Computed values

K2BaS2O8 in R-3m, No. 166 | r²SCAN | electrons per atom (filled shells, K 3p): 6.0 | band centre from the valence band top (filled shells, K 3p): -11.05 eV | electrons per atom (filled shells, Ba 5p): 6.0 | band centre from the valence band top (filled shells, Ba 5p): -10.00 eV | electrons per atom (filled shells, S 3p): 1.2 | band centre from the valence band top (filled shells, S 3p): -5.66 eV
InPd9Fe2 in P4/mmm, No. 123 | r²SCAN | formation energy: -0.26 eV/atom
AlZn2Au4La in R-3m, No. 166 | r²SCAN | absorption of a small sphere in water (400 to 700 nm): 17 μm²/μm³ | absorption of a small sphere in water (700 to 1350 nm): 3.8 μm²/μm³
Hf3Ni2Ru in P4/mmm | r²SCAN | absorption of a small sphere in water (400 to 700 nm): 15 μm²/μm³ | absorption of a small sphere in water (700 to 1350 nm): 6.7 μm²/μm³
Ag2Sc in I4/mmm, No. 139 | r²SCAN | states at the Fermi level: 0.37 per eV per atom
CdLa2O2S2 in P4_2/nmc, No. 137 | r²SCAN | distance to the next valence band: 0.00 eV
IrRhCo2Ti2Si2 in P-4m2, No. 115 | r²SCAN | magnetic moment: 0.50 μB/atom
Zr6CN5 in C2/m, No. 12 | r²SCAN | states at the Fermi level per eV per atom of its element (Zr 4d): 0.43 | states at the Fermi level per eV per atom of its element (C 2p): 0.085 | states at the Fermi level per eV per atom of its element (N 2p): 0.097